According to B1WC, Na$_3$TaF$_8$ in C2/c, #15 has a theoretical band-gap energy of 6.79 eV.